1. gas-phase dissociative ionization e⁻ + Rh(CO)(CNMe) → Rh(CO) + CNMe⁺ + 2 e⁻, CNMe: methyl isocyanide: B2GP-PLYP-D3(BJ)//ωB97X-D3(BJ) (remark: not checked against measurements) thermochemical threshold energy at 0 K 13.19 eV